Simulation summary

## bare Ru(0001) slab, reaction [C6H17N2Si]* + Ru(EtCp)2 → EtCp* + [C6H17N2Si]Ru(EtCp)* (Ru(EtCp)2 = bis(ethylcyclopentadienyl)ruthenium) at a full inhibitor layer of bis(dimethylamino)dimethylsilane (bound by SiMe2(NMe2)2 → SiC6H17N2* + ½ H2; 1.9 per nm²), 1.57 nm² cell, gas at 10 Pa
transition-state theory on optB88-vdW//r²SCAN+rVV10 results
remark: not checked against measurements; a structure isn't fully relaxed; from a constrained structure, not a true saddle; with estimated vibrations
log10 of the rate constant from the adsorbed state in s⁻¹ at 250 °C: -30.2

## bare TiN(100), reaction Ru(PhEt)(Et-chd) → Ru(PhEt)* + Et-chd* (Ru(PhEt)(Et-chd) = (1-ethyl-1,4-cyclohexadiene)(ethylbenzene)ruthenium) at a full inhibitor layer of butanethiol (bound by BuSH → C4H9S* + ½ H2; 5.6 per nm²), 1.78 nm² cell, gas at 10 Pa
transition-state theory on rev-vdW-DF2//r²SCAN+rVV10 results
remark: not checked against measurements; from a constrained structure, not a true saddle; its electronic state is in doubt; the inhibitors move aside, over an unknown barrier; the reference layer relaxed to a lower form; with estimated vibrations
log10 of the rate constant from the adsorbed state in s⁻¹ at 250 °C: -71.3

## Cu2O(100) slab with 5.6 bridge-bonded OH per nm² (native Cu oxide model), reaction O-H* + Ru(tmm)(CO)3 → O-Ru(CO)3(tmm·H)* (Ru(tmm)(CO)3 = tricarbonyl(trimethylenemethane)ruthenium) at a full inhibitor layer of butanethiol (bound by BuSH + OH* → C4H9S* + H2O; 5.6 per nm²), less one molecule per cell,, 1.43 nm² cell, gas at 10 Pa
transition-state theory on rev-vdW-DF2//r²SCAN+rVV10 results
remark: not checked against measurements; from a constrained structure, not a true saddle; with estimated vibrations
log10 of the rate constant from the adsorbed state in s⁻¹ at 250 °C: -32.1

## amorphous HfO2 with 6.7 OH per nm², reaction O-H* + HfCp(NMe2)3 → O-Hf(C5H5)(NMe2)2* + HNMe2 (HfCp(NMe2)3 = (cyclopentadienyl)tris(dimethylamido)hafnium) at a full inhibitor layer of HCOOH (bound by HCOOH + OH* → CHO2* + H2O; 6.7 per nm²), less one molecule per cell,, 1.19 nm² cell, gas at 10 Pa
transition-state theory on HSE06-D3(BJ)//r²SCAN+rVV10 results
remark: not checked against measurements; a lower path may exist; a surface atom is drawn up, over an unknown barrier; from a constrained structure, not a true saddle; one patch of a glass that a learned potential made; other bonds change too; the top may be a constrained point on the way into the layer; with estimated vibrations
log10 of the rate constant from the adsorbed state in s⁻¹ at 250 °C: -13.6

## amorphous Al2O3 with 7.2 OH per 100 Å² of surface, reaction O-H* + MoCl5 → O-MoCl4* + HCl at a full inhibitor layer of butylphosphonic acid (bound by BuPO3H2 + OH* → PC4H10O3* + H2O; 5.4 per nm²), less one molecule per cell,, 1.11 nm² cell, gas at 10 Pa
transition-state theory on HSE06-D3(BJ)//r²SCAN+rVV10 results
remark: not checked against measurements; from a constrained structure, not a true saddle; one patch of a glass that a learned potential made; the reference layer relaxed to a lower form; the slab has a lower form; the true top may be higher; with estimated vibrations
log10 of the rate constant from the adsorbed state in s⁻¹ at 400 °C: -8.2

## a-SiO2 in the dried state (surface concentration of free OH: 1.4/nm²) with Si sites that are strained and exposed, reaction Ge2H6 → GeH3* + GeH3* (opening one of the surface's Si-O bonds), 1.45 nm² cell, gas at 10 Pa
transition-state theory on ωB97M-V//r²SCAN+rVV10 results
remark: r2SCAN+rVV10 missed its lab check on sticking probabilities; one patch of a glass that a learned potential made; the slab has a lower form; with estimated vibrations
log10 of the rate constant from the adsorbed state in s⁻¹ at 250 °C: -2.5

## bare Mo(110) slab, reaction [C4H9O3P]H* + HfCl4 → [C4H9O3P]HfCl3* + HCl at a full inhibitor layer of butylphosphonic acid (bound by BuPO3H2 → PC4H10O3* + ½ H2; 5.9 per nm²), 1.54 nm² cell, gas at 10 Pa
transition-state theory on optB88-vdW//r²SCAN+rVV10 results
remark: not checked against measurements; from a constrained structure, not a true saddle; with estimated vibrations
log10 of the rate constant from the adsorbed state in s⁻¹ at 250 °C: -31.8

## bare W(110), reaction MoCl5 → MoCl4* + Cl* at a full inhibitor layer of pyrrole (bound by pyrrole → C4H4N* + ½ H2; 4.7 per nm²), 1.48 nm² cell, gas at 10 Pa
transition-state theory on optB88-vdW//r²SCAN+rVV10 results
remark: not checked against measurements; each molecule is taken to wait as the bound ion; from a constrained structure, not a true saddle; the adsorbed precursor is ionized, so this holds only at about one per cell; the top may be a constrained point on the way into the layer; with estimated vibrations
log10 of the rate constant from the adsorbed state in s⁻¹ at 400 °C: -0.8

## a-Si3N4 with 4.3 NH2/nm² and 4.3 NH/nm², reaction N-[C4H8O]* + Hf(NMe2)4 → N-Hf(NMe2)3* + [C4H8O]NMe2* (Hf(NMe2)4 = tetrakis(dimethylamido)hafnium) at a full inhibitor layer of butanal (bound by butanal → C4H8O*; 0.9 per nm²), 1.16 nm² cell, gas at 10 Pa
transition-state theory on rev-vdW-DF2//r²SCAN+rVV10 results
remark: not checked against measurements; its edge-sharing tetrahedra may be unusually reactive; one patch of a glass that a learned potential made; the slab has a lower form; with estimated vibrations
log10 of the rate constant from the adsorbed state in s⁻¹ at 250 °C: -8.2

## amorphous WO3, OH coverage 4.1 nm⁻² (native WOx model), reaction [C2H3O2]* + MoO2Cl2 → Cl* + [C2H3O2]MoO2Cl at a full inhibitor layer of acetic acid (bound by AcOH + OH* → C2H3O2* + H2O; 3.4 per nm²), less one molecule per cell,, 1.46 nm² cell, gas at 10 Pa
transition-state theory on HSE06-D3(BJ)//r²SCAN+rVV10 results
remark: not checked against measurements; from a constrained structure, not a true saddle; one patch of a glass that a learned potential made; with estimated vibrations
log10 of the rate constant from the adsorbed state in s⁻¹ at 400 °C: -4.2

## amorphous Ta2O5 with 4.7 OH per 100 Å² of surface, reaction Ru(EtCp)2 → Ru(EtCp)* + EtCp* (Ru(EtCp)2 = bis(ethylcyclopentadienyl)ruthenium), 1.27 nm² cell, gas at 10 Pa
transition-state theory on HSE06-D3(BJ)//r²SCAN+rVV10 results
remark: r2SCAN+rVV10 missed its lab check on sticking probabilities; a lower path may exist; one patch of a glass that a learned potential made; the slab has a lower form; with estimated vibrations
log10 of the rate constant from the adsorbed state in s⁻¹ at 250 °C: -19.2

## amorphous TiO2 with 4.1 OH per 100 Å² of surface, reaction [C5H5N]H* + HfCl4 → [C5H5N]HfCl3* + HCl at a full inhibitor layer of pyridine (bound by pyridine + H* → C5H6N*; 1.4 per nm²), less one molecule per cell,, 1.46 nm² cell, gas at 10 Pa
transition-state theory on optB88-vdW//r²SCAN+rVV10 results
remark: not checked against measurements; one patch of a glass that a learned potential made; with estimated vibrations
log10 of the rate constant from the adsorbed state in s⁻¹ at 250 °C: -13.1

## bare Cu(111) slab, reaction Si(nBu)(OH)3 → C4H11O3Si* + H* (by C-H scission; Si(nBu)(OH)3 = butyltrihydroxysilane), 0.88 nm² cell, gas at 10 Pa
transition-state theory on optB88-vdW//r²SCAN+rVV10 results
remark: r2SCAN+rVV10 missed its lab check on sticking probabilities; crowded by its periodic images; with estimated vibrations
log10 of the rate constant from the adsorbed state in s⁻¹ at 250 °C: -1.7